compound	space group	case	method	²⁷Al quadrupolar coupling constant [MHz]	EFG asymmetry parameter η	spin density integrated over the atom's Voronoi cell [electrons]	s-projected spin magnetization within the atom's PAW sphere [electrons]	p-orbital spin population in the atom's PAW sphere [electrons]	atomic d spin population ρd (PAW sphere) [electrons]
wurtzite aluminium nitride	P6_3mc	Pd on the Al site, charge -1, spin 1, about Cs symmetry, nucleus: Al with 4 N at 1.85 to 1.91 Å, 3.09 Å from the atom with the most spin, mean of 2 alike	HSE06	-4.53	0.81	0.003	-0.001	-0.001	0.002